o-hafnium(IV) oxide (space group Pca21), nitrogen–zirconium complex (NO–ZrHf), charge +1, at a 3-fold site of O, C1 symmetry / r2SCAN (remark: the structure may be metastable in r2SCAN) / bond length N-O (at the defect) 1.541 Å / net spin moment 0 μB